DFT results

compound	space group	method	intrinsic resistivity at 300 K [uOhm cm]	experiment
Sc5HfN5	C2/m, #12	DFT-r2SCAN	20	-
BaZr4Te8	R-3m, #166	DFT-PBEsol	120	-
Ni3PtGa4	R3, #146	DFT-r2SCAN	23	-
Ca2Pd2Ge	Fdd2, #43	DFT-PBEsol	58	-
TaRhGa	P-62m, #189	DFT-PBEsol	80	-
LaCu9Ga2	I41/amd, #141	DFT-r2SCAN	31	-
Sm2PdP2	P63/mmc, #194	DFT-r2SCAN	59	-
Bi4Sb3Te	Pm	DFT-r2SCAN	95	-
LuCuAs2	P4/nmm, #129	DFT-r2SCAN	23	-
Sc2WC2	C2/m, #12	DFT-PBEsol	37	-
In3Te2	R-3m, #166	DFT-r2SCAN	32	-
HoNi2B	Pnma, #62	DFT-r2SCAN	107	-
Nd2Mg7	R-3m, #166	DFT-r2SCAN	71	-
Sc6Te2S	P21/c	DFT-PBEsol	176	-
rock-salt thorium mononitride	Fm-3m, #225	DFT-r2SCAN	21	resistivity 20 μΩ cm (fcc)
AuAl	P21/m, #11	DFT-PBEsol	11	resistivity 12.4 μΩ cm (monoclinic B31)